DFT results

PdRhZr4 (P4/mmm) by DFT-r2SCAN → number of 4d electrons per zirconium atom in filled states 3.0, normalized first moment of the occupied Zr 4d projected density of states about EF -1.76 eV, number of 4d electrons per rhodium atom in filled states 8.3, normalized first moment of the occupied Rh 4d projected density of states about EF -2.98 eV, number of 4d electrons per palladium atom in filled states 9.2, normalized first moment of the occupied Pd 4d projected density of states about EF -3.82 eV
C22H24CoN4O8 (P-1) by r²SCAN+rVV10 → number of 2p electrons per carbon atom in filled states 2.6, mean energy of the filled carbon 2p states measured from the valence band edge -5.77 eV, number of 2p electrons per oxygen atom in filled states 4.9, mean energy of the filled oxygen 2p states measured from the valence band edge -5.03 eV
HfYBa2O6 (Fm-3m) by DFT-r2SCAN → number of 2p electrons per oxygen atom in filled states 5.0, normalized first moment of the occupied O 2p projected density of states about EF -1.43 eV
Ca3SiO4Cl2 (P2_1/c) by DFT-r2SCAN → number of 3p electrons per silicon atom in filled states 0.9, mean energy of the filled silicon 3p states measured from the valence band edge -3.31 eV, number of 2p electrons per oxygen atom in filled states 5.3, mean energy of the filled oxygen 2p states measured from the valence band edge -1.75 eV, number of 3p electrons per chlorine atom in filled states 5.8, mean energy of the filled chlorine 3p states measured from the valence band edge -1.98 eV
Ti3Te2Se2 (C2/m) by DFT-r2SCAN → number of 4p electrons per selenium atom in filled states 4.6, normalized first moment of the occupied Se 4p projected density of states about EF -4.03 eV
ZnSr2Ba8 (Immm) by DFT-r2SCAN → number of 5p electrons per barium atom in filled states 6.0, normalized first moment of the occupied Ba 5p projected density of states about EF -14.76 eV, number of 3d electrons per zinc atom in filled states 10, normalized first moment of the occupied Zn 3d projected density of states about EF -7.31 eV
FeRbCsBr4 (P-1) by r²SCAN+U+rVV10 → number of 5p electrons per cesium atom in filled states 6.0, mean energy of the filled cesium 5p states measured from the valence band edge -7.40 eV, number of 4p electrons per rubidium atom in filled states 6.0, mean energy of the filled rubidium 4p states measured from the valence band edge -9.97 eV, number of 3d electrons per iron atom in filled states 6.3, mean energy of the filled iron 3d states measured from the valence band edge -3.70 eV
Ce2Ni3BeSi4 (P-4m2) by DFT-r2SCAN → number of 5d electrons per cerium atom in filled states 2.6, normalized first moment of the occupied Ce 5d projected density of states about EF -2.97 eV, number of 4f electrons per cerium atom in filled states 1.0, normalized first moment of the occupied Ce 4f projected density of states about EF -0.83 eV, number of 3d electrons per nickel atom in filled states 8.8, normalized first moment of the occupied Ni 3d projected density of states about EF -2.48 eV
MnPd5Al2 (I4/mmm) by DFT-r2SCAN → number of 3d electrons per manganese atom in filled states 5.4, normalized first moment of the occupied Mn 3d projected density of states about EF -3.37 eV, number of 4d electrons per palladium atom in filled states 9.4, normalized first moment of the occupied Pd 4d projected density of states about EF -3.42 eV, number of 3p electrons per aluminum atom in filled states 2.2, normalized first moment of the occupied Al 3p projected density of states about EF -4.42 eV
SnPdEr (P-62m) by DFT-r2SCAN → number of 5d electrons per erbium atom in filled states 2.1, normalized first moment of the occupied Er 5d projected density of states about EF -2.52 eV, number of 4d electrons per palladium atom in filled states 9.3, normalized first moment of the occupied Pd 4d projected density of states about EF -3.63 eV, number of 5s electrons per tin atom in filled states 1.3, normalized first moment of the occupied Sn 5s projected density of states about EF -7.85 eV
Pd3Y2Sr (P4/mmm) by DFT-r2SCAN → number of 4d electrons per yttrium atom in filled states 2.0, normalized first moment of the occupied Y 4d projected density of states about EF -2.48 eV, number of 4d electrons per palladium atom in filled states 9.4, normalized first moment of the occupied Pd 4d projected density of states about EF -3.21 eV
GaZnPd2Sc4 (R-3m) by DFT-r2SCAN → number of 3d electrons per scandium atom in filled states 1.8, normalized first moment of the occupied Sc 3d projected density of states about EF -2.04 eV, number of 4d electrons per palladium atom in filled states 9.3, normalized first moment of the occupied Pd 4d projected density of states about EF -3.60 eV, number of 3d electrons per zinc atom in filled states 9.9, normalized first moment of the occupied Zn 3d projected density of states about EF -7.40 eV
OsClF3 (P-1) by r²SCAN+rVV10 → number of 5d electrons per osmium atom in filled states 5.5, mean energy of the filled osmium 5d states measured from the valence band edge -4.62 eV, number of 3p electrons per chlorine atom in filled states 5.1, mean energy of the filled chlorine 3p states measured from the valence band edge -2.53 eV, number of 2p electrons per fluorine atom in filled states 5.5, mean energy of the filled fluorine 2p states measured from the valence band edge -4.34 eV
PdAgNa2Cl6 (P1) by DFT-r2SCAN → number of 4d electrons per silver atom in filled states 9.8, mean energy of the filled silver 4d states measured from the valence band edge -2.81 eV, number of 4d electrons per palladium atom in filled states 8.5, mean energy of the filled palladium 4d states measured from the valence band edge -3.23 eV, number of 3p electrons per chlorine atom in filled states 5.5, mean energy of the filled chlorine 3p states measured from the valence band edge -2.90 eV
SnIn3Sc12 (P4/mmm) by DFT-r2SCAN → number of 5s electrons per tin atom in filled states 1.4, normalized first moment of the occupied Sn 5s projected density of states about EF -7.94 eV, number of 5p electrons per tin atom in filled states 3.5, normalized first moment of the occupied Sn 5p projected density of states about EF -2.64 eV
Al3NiMg (P2_1/m) by DFT-r2SCAN → number of 3d electrons per nickel atom in filled states 9.0, normalized first moment of the occupied Ni 3d projected density of states about EF -2.50 eV, number of 3p electrons per aluminum atom in filled states 2.4, normalized first moment of the occupied Al 3p projected density of states about EF -3.73 eV